crystal; symmetry; case; method; result
NbMo3Se8; #187; S_Se defect (site 2 of 4), 1/24 substitution; DFT-LDA; DOS near EF (about ±0.4 eV) 0.232 states/eV per atom
rock-salt gallium telluride; #225; Sn_Ga defect, 1/27 substitution; SevenNet-l3i5 (machine-learned potential); substitution energy E_sub -0.08 eV